hybrid DFT (HSE06) predicts that V(Cd)^× in K2CdSn (Cmcm) (32-atom supercell) has a calculated HOMO-LUMO energy gap ΔEHL of 0.000 eV.
r2SCAN+D3(BJ) predicts that In(Ga)^× (site 2 of 3) in In3Ga3AlSb7 (Cm) (42-atom supercell) has a calculated HOMO-LUMO energy gap ΔEHL of 0.063 eV.